Simulation summary

r2SCAN shifted to the HSE06 gap predicts that rhombohedral RhCa3NaO6 (R-3c) has a long-wavelength limit of the optical refractive index n∞ of 2.82, an ion-clamped dielectric constant of 7.94, a n(589 nm) of 1.98, a long-wavelength birefringence of 0.621, a birefringence at a wavelength of 589 nm of 2.001 and a photon energy at which the direct absorption coefficient reaches 1 μm⁻¹ of 1.42 eV. r2SCAN shifted to the HSE06 gap + SOC predicts that monoclinic Pb2NaIO6 (P2_1/c) has a long-wavelength limit of the optical refractive index n∞ of 2.14, an ion-clamped dielectric constant of 4.59, a n(589 nm) of 2.21, a long-wavelength birefringence of 0.037, a birefringence at a wavelength of 589 nm of 0.040 and an Abbe number (νd) of 22.